Computed values

## amorphous In-Ga-Zn-O (In:Ga:Zn = 1:3:6), Zn atom (bonded to 4 O; 2.62 Å from the defect) at interstitial H (charge -1; as a hydroxyl; nearest metals Zn at 2.6 Å, Zn at 2.6 Å, Zn at 2.6 Å, Ga at 2.7 Å and Zn at 2.7 Å)
r²SCAN results
remark: not checked against measurements; a learned potential made the glass; metals trap two of the electrons, and in HSE06 such forms are almost never as stable as charge +1; includes a lasting rearrangement of the glass; without the cell's charged background, about 0.2 eV higher per unit of positive charge; with the core hole its sign may differ
Zn 1s binding energy shift in the initial-state approximation, relative to the Zn mean in the pristine film: 0.12 eV
initial-state ΔBE(Zn 1s) vs. the same atom without the defect: 0.14 eV

## amorphous In-Zn oxide (In:Zn = 1:1), Zn atom (bonded to 4 O; 3.42 Å from the defect) at interstitial H (charge -1; as H on metal; nearest metals Zn at 1.6 Å, In at 2.0 Å, Zn at 2.4 Å, Zn at 2.7 Å and Zn at 3.1 Å)
r²SCAN results
remark: not checked against measurements; a learned potential made the glass; usually not the lowest form at this charge; includes a lasting rearrangement of the glass; without the cell's charged background, about 0.2 eV higher per unit of positive charge; with the core hole its sign may differ
Zn 1s binding energy shift in the initial-state approximation, relative to the Zn mean in the pristine film: -0.47 eV
initial-state ΔBE(Zn 1s) vs. the same atom without the defect: 0.03 eV

## amorphous indium zinc oxide with an atomic In:Zn ratio of 1:5, Zn atom (bonded to 3 O; to 4 O without the defect; 1.82 Å from the defect) at an O vacancy holding one H (charge -1; as H on metal; the missing O was bonded to 2 In and 1 Zn; nearest metals In at 1.7 Å, Zn at 1.8 Å, In at 2.6 Å, Zn at 2.8 Å and In at 3.0 Å)
r²SCAN results
remark: not checked against measurements; a learned potential made the glass; it may ionize in a larger cell; metals trap two of the electrons, and in HSE06 such forms are almost never as stable as charge +1; without the cell's charged background, about 0.2 eV higher per unit of positive charge; with the core hole its sign may differ
Zn 1s binding energy shift in the initial-state approximation, relative to the Zn mean in the pristine film: 0.52 eV
initial-state ΔBE(Zn 1s) vs. the same atom without the defect: 0.69 eV

## amorphous gallium zinc oxide with an atomic Ga:Zn ratio of 1:2, Zn atom (bonded to 4 O; 3.90 Å from the defect) at an O vacancy (charge +2; the missing O was bonded to 1 Ga and 2 Zn; nearest metals Zn at 2.1 Å, Zn at 2.1 Å, Ga at 2.5 Å, Zn at 2.9 Å and Zn at 3.3 Å)
r²SCAN results
remark: not checked against measurements; a learned potential made the glass; includes a lasting rearrangement of the glass; without the cell's charged background, about 0.2 eV higher per unit of positive charge; with the core hole its sign may differ
Zn 1s binding energy shift in the initial-state approximation, relative to the Zn mean in the pristine film: 0.26 eV
initial-state ΔBE(Zn 1s) vs. the same atom without the defect: -0.04 eV

## amorphous In-Ga-Zn oxide (In:Ga:Zn = 2:3:1), Zn atom (bonded to 4 O; 3.46 Å from the defect) at an O vacancy (charge +2; the missing O was bonded to 1 In and 2 Ga; nearest metals Ga at 2.4 Å, In at 2.5 Å, Ga at 3.4 Å, In at 3.4 Å and Ga at 3.4 Å)
r²SCAN results
remark: not checked against measurements; a learned potential made the glass; includes a lasting rearrangement of the glass; without the cell's charged background, about 0.2 eV higher per unit of positive charge; with the core hole its sign may differ
Zn 1s binding energy shift in the initial-state approximation, relative to the Zn mean in the pristine film: 0.14 eV
initial-state ΔBE(Zn 1s) vs. the same atom without the defect: -0.08 eV

## amorphous In-Ga-Zn-O (In:Ga:Zn = 1:1:4), Zn atom (bonded to 4 O; 3.12 Å from the defect) at an O vacancy with one H 3.0 Å away (charge -1; as H on metal; the missing O was bonded to 1 In and 2 Zn; the metals nearest to the vacant site are In at 1.5 Å, Zn at 1.7 Å, Zn at 2.6 Å, Ga at 3.1 Å and Zn at 3.1 Å)
r²SCAN results
remark: not checked against measurements; a learned potential made the glass; metals trap two of the electrons, and in HSE06 such forms are almost never as stable as charge +1; without the cell's charged background, about 0.2 eV higher per unit of positive charge; with the core hole its sign may differ
Zn 1s binding energy shift in the initial-state approximation, relative to the Zn mean in the pristine film: -0.20 eV
initial-state ΔBE(Zn 1s) vs. the same atom without the defect: -0.16 eV

## amorphous In-Ga-Zn-O (In:Ga:Zn = 2:1:3), Zn atom (bonded to 4 O; 2.78 Å from the defect) at an O vacancy holding two H (charge +2; as one H on metal and a hydroxyl; the missing O was bonded to 3 In and 1 Zn; nearest metals In at 2.1 Å, In at 2.1 Å, Zn at 2.5 Å, In at 2.6 Å and Zn at 3.2 Å)
r²SCAN results
remark: not checked against measurements; a learned potential made the glass; without the cell's charged background, about 0.2 eV higher per unit of positive charge; with the core hole its sign may differ
Zn 1s binding energy shift in the initial-state approximation, relative to the Zn mean in the pristine film: 0.36 eV
initial-state ΔBE(Zn 1s) vs. the same atom without the defect: 0.10 eV

## amorphous gallium zinc oxide with an atomic Ga:Zn ratio of 1:5, Zn atom (bonded to 4 O; 2.57 Å from the defect) at an O vacancy (charge +2; the missing O was bonded to 4 Zn; nearest metals Zn at 2.3 Å, Zn at 2.4 Å, Zn at 2.6 Å, Zn at 3.3 Å and Zn at 3.4 Å)
r²SCAN results
remark: not checked against measurements; a learned potential made the glass; without the cell's charged background, about 0.2 eV higher per unit of positive charge; with the core hole its sign may differ
Zn 1s binding energy shift in the initial-state approximation, relative to the Zn mean in the pristine film: 0.10 eV
initial-state ΔBE(Zn 1s) vs. the same atom without the defect: 0.13 eV